Calculated properties

an N dangling bond backed by two Si, with the N replaced by Se, near the interface of Si3N4 on polar GaN (2.5 Å into the amorphous Si3N4 from interface 2, the N face, (000-1), of GaN against Si3N4) was studied in HISS (remark: one site in one model; not checked against measurements), where its passivation reaction energy (negative if exothermic) exchanging atoms with trigonal Se and N2 molecules (Fermi level at mid-gap of GaN) equals -1.17 eV.